Within r²SCAN+rVV10, the Cu2CdGeTe3Se(001) surface (Cm) (remark: may be polar) is found to have a surface energy of 0.90 J m-2.
Within r²SCAN, the monoclinic Y2MoO6(42-1) surface (remark: with the H2O split) is found to have an E_ads(H2O) on a metal or metalloid ion of -2.09 eV and a CO adsorption energy minus H2O adsorption energy on a metal/metalloid cation of 1.58 eV.
Al3AsTe3 (Cm) was studied in G0W0@r²SCAN, where its computed G0W0 band gap equals 1.67 eV.
Within r²SCAN+rVV10, the Sr2Ca2As2O(001) surface (I4/mmm) is found to have a VBM depth below vacuum of 3.02 eV.
the InRu2O6(0001) surface (P-3m1) was studied in r²SCAN (remark: on (0001), next to In and O), where its final-state energy for H2 dissociation onto adjacent sites (r2SCAN) equals -1.54 eV.
Within r²SCANh, PbCd7Be8O16 (I-4) is found to have a mean atomic volume of 10.5 Å3/atom.
the Pd4Cu3Sb(110) surface (Pmma) was studied in r²SCAN+rVV10, where its surface energy equals 1.80 J m-2.
BiCd15Se16 (Im-3m) was studied in B3LYP, where its mean atomic volume equals 24.7 Å3/atom.